DFT results

| Formula | Symmetry | System | Method | Remark | Result | measured |
|---|---|---|---|---|---|---|
| (010) orthorhombic MnNiGe surface | Pnma | 7.3 Å film | r²SCAN | - | work function 4.68 eV | - |
| (100) Li₂AcBS₄ surface | I-42m | 15.8 Å film | HSE06 | - | theoretical smallest direct gap 2.812 eV | - |
| Na₃Sn₂F₆Cl | R-3c | Bi at the Sn position, 1 in 4 | GGA-PBEsol | - | substitution energy 1.59 eV | - |
| As2Se3 | C2/m | - | vdW-DF3-opt2 | - | theoretical widest gap near the Fermi level 0.601 eV; theoretical gap between filled and empty levels 0.601 eV | As2Se3 (amorphous): optical gap = 1.76 eV (Tauc plot) |
| Pb₄Sn₂SeTe₅ | P3m1 | - | AK13 | - | theoretical widest gap near the Fermi level 1.238 eV; theoretical gap between filled and empty levels 1.238 eV | - |
| (11-20) HfTeH₂ surface | R3m | 5.3 Å film | LAK | - | electron affinity 3.97 eV | - |
| cadmium mercury zinc telluride (CdHgZn₂Te₄) | Amm2 | In at the Hg position, 1 in 4 | GGA-PBEsol | - | theoretical widest gap near the Fermi level 0.278 eV; theoretical gap between filled and empty levels 0.000 eV | - |
| La-Au-Sn compound La₅AuSn₂ | Pbam | (010) surface, 12.8 Å film | r2SCAN+SOC | - | work function 2.38 eV | - |
| Pd-Au-Cu-Sn compound PdAu₂Cu₄Sn₅ | P3m1 | neutral antisite Sn on the Cu sublattice (site 1 of 4), 36-atom cell | HSE06 | - | density of states within about 0.4 eV of the Fermi level 0.330 states/eV per atom | - |
| Ga8Te3Se4S | P1 | P substituting for Se (site 3 of 4), 1 in 8 | r2SCAN+D3(BJ) | doubtful: the moment doesn't fit the electron count, so bands are partly filled on this k-mesh | net spin moment of the cell 0.556 μB; largest spin moment on one atom 0.065 μB | - |
| Pd9ZnBi2 | P4/mmm | neutral Zn-on-Bi antisite, 24-atom cell, from the pure elements | GGA-PBEsol | - | formation energy 0.25 eV | - |
| Ta3MnRu2 | P4/mmm | - | r2SCAN+rVV10 | - | density of states within about 0.4 eV of the Fermi level 0.699 states/eV per atom | - |
| HfSe2 | R-3m | sheet, 4 layers | HSE06+D3 | - | mean distance to the nearest neighbour 2.661 Å; height between the outermost atoms 22.69 Å; mean spacing of the layers 6.526 Å | - |
| Ni-Zn compound Ni₄Zn | R-3m | neutral Zn monovacancy, 35-atom cell, Ni-rich | r²SCAN | doubtful | formation energy 0.60 eV | - |
| Hf-Cr-Al compound Hf₂Cr₃Al | R-3m | - | r2SCAN+SOC | - | density of states within about 0.4 eV of the Fermi level 1.050 states/eV per atom | - |
| Pd-Au compound Pd₅Au₆ | C2/m | - | optPBE-vdW | - | density of states within about 0.4 eV of the Fermi level 0.795 states/eV per atom | - |
| Ba-Ag-Ga compound BaAg₅Ga₂ | Immm | (010) surface, 7.5 Å film | WC | doubtful: it includes the strain energy of another functional's geometry | surface energy 0.93 J/m² | - |
| BeZnTe2 | Cm | (010) surface, 10.3 Å film | HSE06 | - | ionization potential 5.73 eV | - |
| magnesium cadmium mercury sulfide (Mg₂Cd₃HgS₆) | Cm | - | HSE06 | - | lattice constant a 15.16 Å; lattice constant b 4.126 Å; lattice constant c 9.771 Å | - |
| α-TiAu | - | - | r²SCAN | - | density of states within about 0.4 eV of the Fermi level 0.533 states/eV per atom | - |
| Cs₂Cd₂SPo₂ | C2/m | - | HSE06 | - | theoretical smallest direct gap 1.712 eV | - |
| Ir4Ni | C2/m | Cu substituting for Ir, 1 in 24 | SG4 | - | density of states within about 0.4 eV of the Fermi level 1.153 states/eV per atom | - |
| Ru-Pt-Ni-Al compound Ru₂PtNiAl₄ | R-3m | (11-20) surface, 6.3 Å film | GGA-PBEsol | - | work function 4.97 eV | - |
| SnCd₄SeTe₄ | Fmmm | - | r²SCAN | - | density of states within about 0.4 eV of the Fermi level 0.239 states/eV per atom | - |
| Zr-Cu-Sn compound ZrCuSn | P6₃mc | - | MACE-MPA-0 (machine-learned potential) | - | formation energy -0.41 eV per atom | - |
| In₃Ga₄PAs₆ | R3m | neutral antisite Ga on the In sublattice (site 1 of 3), 42-atom cell | r2SCAN+D4 | - | theoretical widest gap near the Fermi level 0.296 eV; theoretical gap between filled and empty levels 0.296 eV | - |
| zirconium palladium platinum silicide (Zr₂Pd₃PtSi₄) | C222 | - | MACE-MPA-0 (machine-learned potential) | - | elastic Debye temperature 352.6 K | - |
| HgB2SnO6 | R-3 | neutral B vacancy, 40-atom cell | DD-RSH-CAM | doubtful | theoretical widest gap near the Fermi level 4.396 eV | - |
| Cs2HfF4Cl2 | C2/m | neutral F vacancy, 36-atom cell | r2SCAN+D3(BJ)-ATM | - | theoretical widest gap near the Fermi level 4.572 eV; theoretical gap between filled and empty levels 1.391 eV | - |
| RhPtNiAl3 | P4mm | neutral Al-on-Pt antisite, 24-atom cell, from the pure elements | r²SCAN | - | formation energy 1.98 eV | - |
| Nb-Ga-Sn compound Nb₁₀Ga₃Sn₃ | P1 | - | GGA-PBEsol | - | density of states within about 0.4 eV of the Fermi level 0.630 states/eV per atom | - |
| La-Pd-Cu-Al compound La₃Pd₂CuAl₃ | P-62m | (10-10) surface, 6.3 Å film | r²SCAN | - | surface energy 1.12 J/m² | - |